- Zr$_2$Ru$_3$PdSi$_3$(010) [Amm2], 10.9 Å slab: HSE12s (remark: doubtful: it includes the strain energy of another functional's geometry) surface formation energy 2.56 J/m^2
- ordered CdSn$_{0.5}$Si$_{0.5}$O$_3$ [R3], neutral Cd$_{Sn}$ defect, vs. pure elements, 40 atoms/cell: HSE06 hybrid DFT formation enthalpy 5.62 eV
- SrCd2As2 [P-3m1], In substituting for Cd, 1 in 12: r2SCAN meta-GGA length of lattice vector a 4.523 Å, c-axis length 7.401 Å, avg. dopant–NN distance (4 neighbors) 2.757 Å, change in cell volume per atom 1.085 %
- tetradymite-type Bi2Te2Se [R-3m], Sc substituting for Bi, 1 in 14: HSE06 hybrid DFT (remark: doubtful: it includes the strain energy of another functional's geometry) energy of substitution -3.29 eV
- Sr$_2$ScO$_3$Cl [P4/nmm], neutral V$_{Cl}$ defect, 28-atom supercell: PBEsol+U (remark: doubtful) total spin magnetic moment of the cell 0.375 μ_B, maximum atom-resolved spin moment 0.087 μ_B
- CuTiGe(010) [Pnma], 3.8 Å slab: r2SCAN meta-GGA density of states within about 0.2 eV of the Fermi energy 0.903 states/eV per atom
- L12 VPd$_3$: HSE06 hybrid DFT (remark: doubtful: it includes the strain energy of another functional's geometry) enthalpy of formation -0.44 eV/atom
- LaScO3 [P-6m2], (11-20) surface, 8.9 Å film: HSE06 hybrid DFT VBM depth below vacuum 5.57 eV
- Rh$_2$AgSi [P4/mmm], Ge$_{Si}$ defect, 1-in-8 replacement: r2SCAN+D3(BJ) density of states within about 0.4 eV of the Fermi energy 0.440 states/eV per atom
- InGaAl4P6 [P3m1], neutral P vacancy (site 4 of 6), 48-atom cell: RS-DDH calculated largest spacing between adjacent energy levels near the Fermi level 0.302 eV, calculated HOMO-LUMO energy gap ΔE$_{HL}$ 0.000 eV
- Li$_2$SrAg$_2$P$_2$ [R$\bar{3}$m]: PET-MAD-S 1.6 (machine-learned potential) bulk elastic modulus 56 GPa
- AsSeCl [P3m1]: DD-r2SCANH calculated E$_g$ 1.56 eV